Simulation summary

Crystal & Symmetry & Functional & Longitudinal acoustic velocity (polycrystalline average) [km s⁻¹] & Shear sound speed (polycrystalline) [km s⁻¹] & θD from elastic constants [K] \\
\hline
Sn2CdMgP2As2 & P1 & DFT-PBEsol & 4.428 & 2.327 & 260.7 \\